Mg2GeSiAs4 in No. 82 was studied in AK13, where its hole mass (harmonic mean over directions) equals 0.358 m_e.
MgCdTe2 in P-4m2 (at 1 GPa) was studied in GGA-PBEsol (remark: without LO-TO splitting), where its highest zone-center phonon frequency equals 264 cm-1.